{"compound": "alpha-quartz SiO2", "space_group": "P3221", "system": "As on Si's site next to N on O's site, charge +1, C1 symmetry", "method": "r2SCAN", "N-Si bond distance at the defect site [Å]": 1.763, "total magnetic moment (spin contribution) [Bohr magnetons]": 1}